{"compound": "Si(110), with one H on each top Si atom, then modified (added HCl: 1.6 per nm²)", "system": "recoil ejection of Cl from the surface, kick along the outward normal to the Cl atom, which has 1 Cl-Si bond to the surface and is outermost, 1.25 nm² cell at 0 K", "method": "r2SCAN+rVV10 on r2SCAN geometries", "remark": "the same calculation in r2SCAN missed its lab check on differences between elements' cohesive energies", "frozen-atom removal energy (to take neutral Cl far away with every atom frozen) [eV]": 4.56}
{"compound": "chlorinated m-HfO2(-111) with 2.3 on-top Cl and 6.9 bridge-site Cl per nm²", "system": "recoil ejection of Cl from the surface, kick 50° from the outward normal at a random open azimuth to the Cl atom, which has 1 Cl-Hf bond to the surface and is outermost, 1.31 nm² cell at 0 K", "method": "r2SCAN+rVV10 on r2SCAN geometries", "remark": "not checked against measurements", "frozen-atom removal energy (to take neutral Cl far away with every atom frozen) [eV]": 5.44}
{"compound": "pristine Al(100) after an uptake of 12.6 F atoms nm⁻²", "system": "recoil ejection of Al from the surface, kick along the outward normal to the Al atom, which has 6 Al-F and 2 Al-Al bonds to the surface and lies 1.16 Å below the highest atom, 1.27 nm² cell at 0 K", "method": "RPBE on r2SCAN geometries", "remark": "the same calculation in r2SCAN missed its lab check on differences between elements' cohesive energies", "frozen-atom removal energy (to take neutral Al far away with every atom frozen) [eV]": 10.62}
{"compound": "rearranged amorphous Si3N4 with NH2 and NH, then modified by adding 3.4 HCl per nm²", "system": "recoil ejection of Cl from the surface, kick along the outward normal to the Cl atom, which has no covalent bonds to the surface and lies 1.36 Å below the highest atom, 1.16 nm² cell at 0 K", "method": "r2SCAN+rVV10 on r2SCAN geometries", "remark": "not checked against measurements; it's an ion on the surface but leaves neutral, so this includes moving an electron; a learned potential made the glass", "frozen-atom removal energy (to take neutral Cl far away with every atom frozen) [eV]": 5.39}
{"compound": "amorphous InGaZnO4 loaded with 6.0 nm⁻² HCl, starting from the bare surface", "system": "recoil ejection of ZnCl from the surface, kick along the outward normal to the group ZnCl as a whole, which has 1 Zn-O and 2 Zn-Cl bonds to the surface and whose Zn lies 1.76 Å below the highest atom, 1.16 nm² cell at 0 K", "method": "r2SCAN+rVV10 on r2SCAN geometries", "remark": "not checked against measurements; a learned potential made the glass", "frozen-atom removal energy (to take neutral ZnCl far away with every atom frozen) [eV]": 6.54}
{"compound": "bare Ru(10-10)", "system": "recoil ejection of Ru from the surface, kick 50° from the outward normal at a random open azimuth to the Ru atom, which has 8 Ru-Ru bonds to the surface and is outermost, 0.92 nm² cell at 0 K", "method": "PBEsol on r2SCAN geometries", "remark": "the same calculation in r2SCAN missed its lab check on differences between elements' cohesive energies", "frozen-atom removal energy (to take neutral Ru far away with every atom frozen) [eV]": 9.28}
{"compound": "initially bare W(110), then modified (added F: 21.2 per nm²)", "system": "recoil ejection of F from the surface, kick along the outward normal to the F atom, which has 1 F-W bond to the surface and is outermost, 0.85 nm² cell at 0 K", "method": "RPBE on r2SCAN geometries", "remark": "the same calculation in r2SCAN missed its lab check on differences between elements' cohesive energies", "frozen-atom removal energy (to take neutral F far away with every atom frozen) [eV]": 6.17}
{"compound": "Si0.5Ge0.5(100) with each dimer's Si capped by OH and its Ge by H, in an anti-aligned (alternating-side) pattern along the row", "system": "recoil ejection of H from the surface, kick along the outward normal to the H atom, which has 1 H-Ge bond to the surface and lies 0.64 Å below the highest atom, 1.22 nm² cell at 0 K", "method": "r2SCAN+rVV10 on r2SCAN geometries", "remark": "not checked against measurements", "frozen-atom removal energy (to take neutral H far away with every atom frozen) [eV]": 3.17}
{"compound": "pristine Cu(111) after an uptake of 9.1 H atoms nm⁻²", "system": "recoil ejection of CuH from the surface, kick along the outward normal to the group CuH as a whole with ligands that it shared with its neighbours, which has 9 Cu-Cu, 1 Cu-H and 2 H-Cu bonds to the surface and whose Cu lies 0.93 Å below the highest atom, 0.66 nm² cell at 0 K", "method": "RPBE on r2SCAN geometries", "remark": "the same calculation in r2SCAN missed its lab check on differences between elements' cohesive energies", "frozen-atom removal energy (to take neutral CuH far away with every atom frozen) [eV]": 3.57}
{"compound": "bare amorphous Al2O3", "system": "recoil ejection of O from the surface, kick along the outward normal to the O atom, which has 2 O-Al bonds to the surface and is outermost, 1.11 nm² cell at 0 K", "method": "HSE06 on r2SCAN geometries", "remark": "not checked against measurements; a learned potential made the glass", "frozen-atom removal energy (to take neutral O far away with every atom frozen) [eV]": 8.22}
{"compound": "(2×1)-reconstructed germanium (100) surface with one chlorine atom bonded to each dimer atom", "system": "recoil ejection of Cl from the surface, kick 25° from the outward normal at a random open azimuth to the Cl atom, which has 1 Cl-Ge bond to the surface and is outermost, 1.28 nm² cell at 0 K", "method": "HSE06 on r2SCAN geometries", "remark": "the same calculation in r2SCAN missed its lab check on differences between elements' cohesive energies", "frozen-atom removal energy (to take neutral Cl far away with every atom frozen) [eV]": 3.50}
{"compound": "low-cristobalite SiO2(101) with 4.9 single silanol groups per nm², then 2.5 HCl per nm² added", "system": "recoil ejection of H3O from the surface, kick along the outward normal to the group H3O as a whole, which has no covalent bonds to the surface and whose O lies 0.99 Å below the highest atom, 1.63 nm² cell at 0 K", "method": "HSE06 on r2SCAN geometries", "remark": "not checked against measurements; it's an ion on the surface but leaves neutral, so this includes moving an electron", "frozen-atom removal energy (to take neutral H3O far away with every atom frozen) [eV]": 6.47}